{"formula": "Mg(BF4)2", "sg": "C2/c, #15", "xc": "HSE06 hybrid DFT", "theoretical direct gap E_g^dir [eV]": 10.64, "theoretical band gap including spin-orbit coupling [eV]": 10.63}
{"formula": "Tl4Mg3Cl10", "sg": "I4/mmm", "xc": "HSE06 hybrid DFT", "theoretical direct gap E_g^dir [eV]": 5.10, "theoretical band gap including spin-orbit coupling [eV]": 4.80, "theoretical direct gap E_g,dir with spin-orbit coupling included [eV]": 4.80}
{"formula": "Ba2TmAg5S6", "sg": "C2/m, #12", "xc": "r2SCAN meta-GGA", "remark": "4f levels left out", "theoretical direct gap E_g^dir [eV]": 1.83}
{"formula": "Rb2Li14Pd3O14", "sg": "Immm", "xc": "HSE06 hybrid DFT", "theoretical direct gap E_g^dir [eV]": 2.95, "theoretical band gap including spin-orbit coupling [eV]": 2.84}
{"formula": "Al2Se3", "sg": "Imm2, #44", "xc": "r2SCAN+rVV10", "theoretical direct gap E_g^dir [eV]": 1.90, "measured": "Al2Se3 (defect wurtzite, P63mc): band gap 3.1 eV (300 K)"}
{"formula": "C15H11ClO2", "sg": "P-1, #2", "xc": "HSE06 hybrid DFT", "theoretical direct gap E_g^dir [eV]": 3.73, "theoretical band gap including spin-orbit coupling [eV]": 3.66}
{"formula": "trigonal Mg3Bi2", "xc": "GW (G0W0@HSE06)", "theoretical direct gap E_g^dir [eV]": 0.56, "quasi-particle pole strength at the valence band top": 0.76, "QP weight at the CBM": 0.76}
{"formula": "Cs2AcPuO6", "sg": "Fm-3m, #225", "xc": "HSE06 hybrid DFT", "theoretical direct gap E_g^dir [eV]": 3.05}
{"formula": "Na2Li2CoTeO6", "sg": "C2, #5", "xc": "HSE06 hybrid DFT", "theoretical direct gap E_g^dir [eV]": 3.63, "theoretical band gap including spin-orbit coupling [eV]": 3.60}
{"formula": "FrTcF8", "sg": "P4/nmm, #129", "xc": "HSE06 hybrid DFT", "theoretical direct gap E_g^dir [eV]": 2.61, "theoretical band gap including spin-orbit coupling [eV]": 2.22, "theoretical direct gap E_g,dir with spin-orbit coupling included [eV]": 2.22}
{"formula": "LiLuCu2F8", "sg": "I422", "xc": "r2SCAN+U", "theoretical direct gap E_g^dir [eV]": 3.75}
{"formula": "ScAs3S6", "sg": "P21/m", "xc": "HSE06 hybrid DFT", "theoretical direct gap E_g^dir [eV]": 1.26, "theoretical band gap including spin-orbit coupling [eV]": 1.26}
{"formula": "Fr3Bi2Cl9", "sg": "P-3m1", "xc": "r2SCAN+rVV10", "theoretical direct gap E_g^dir [eV]": 3.41, "theoretical band gap including spin-orbit coupling [eV]": 2.33, "theoretical direct gap E_g,dir with spin-orbit coupling included [eV]": 2.46}
{"formula": "GdYO2Se", "sg": "P3m1, #156", "xc": "HSE06 hybrid DFT", "theoretical direct gap E_g^dir [eV]": 3.38}
{"formula": "Co3TeO6", "sg": "R3, #146", "xc": "HSE06 hybrid DFT", "theoretical direct gap E_g^dir [eV]": 2.73, "theoretical band gap including spin-orbit coupling [eV]": 2.71}
{"formula": "AcCdPO", "sg": "P4/nmm", "xc": "r2SCAN meta-GGA", "theoretical direct gap E_g^dir [eV]": 1.62, "theoretical band gap including spin-orbit coupling [eV]": 1.57}
{"formula": "CaSeO3", "sg": "P21, #4", "xc": "r2SCAN meta-GGA", "theoretical direct gap E_g^dir [eV]": 4.65}
{"formula": "Rb5TaS4F2", "sg": "Amm2", "xc": "HSE06 hybrid DFT", "theoretical direct gap E_g^dir [eV]": 4.03, "theoretical band gap including spin-orbit coupling [eV]": 4.01, "theoretical direct gap E_g,dir with spin-orbit coupling included [eV]": 4.01}
{"formula": "ZnSe", "sg": "R3m, #160", "xc": "HSE06 hybrid DFT", "theoretical direct gap E_g^dir [eV]": 2.45, "theoretical band gap including spin-orbit coupling [eV]": 2.31, "theoretical direct gap E_g,dir with spin-orbit coupling included [eV]": 2.31, "measured": "ZnSe (F-43m): band gap 2.8 eV (0 K), band gap 2.58 eV (298 K)"}
{"formula": "C26H38CuN4O8", "sg": "P1, #1", "xc": "HSE06 hybrid DFT", "theoretical direct gap E_g^dir [eV]": 4.62}
{"formula": "KCuTeS3", "sg": "Cmcm, #63", "xc": "HSE06 hybrid DFT", "theoretical direct gap E_g^dir [eV]": 0.53, "theoretical band gap including spin-orbit coupling [eV]": 0.35, "theoretical direct gap E_g,dir with spin-orbit coupling included [eV]": 0.48}
{"formula": "SrBiF5", "sg": "C2/c, #15", "xc": "HSE06 hybrid DFT", "theoretical direct gap E_g^dir [eV]": 6.01, "theoretical band gap including spin-orbit coupling [eV]": 5.15, "theoretical direct gap E_g,dir with spin-orbit coupling included [eV]": 5.15}
{"formula": "RhSbF6", "sg": "Fm-3m, #225", "xc": "r2SCAN meta-GGA", "theoretical direct gap E_g^dir [eV]": 2.01, "theoretical band gap including spin-orbit coupling [eV]": 1.79}
{"formula": "NaYb2OsO6", "sg": "Pmn21", "xc": "HSE06 hybrid DFT", "theoretical direct gap E_g^dir [eV]": 3.25}